Computed values

- beta-Si3N4, oxygen interstitial, charge +1, spin 1/2, about C1 symmetry, nucleus: N with 3 Si at 1.70 to 1.75 Å, 3.29 Å from the atom with the most spin: HSE06 hybrid DFT site-projected net spin of p character (PAW sphere) 0.013 electrons
- rock-salt LaS (Fm-3m), r2SCAN structure: r2SCAN meta-GGA (remark: without dispersion, so weakly bound layers or chains may lie too far apart) ρ₀λ product (constant mean free path approximation) 11.4 ×10⁻¹⁶ Ω m²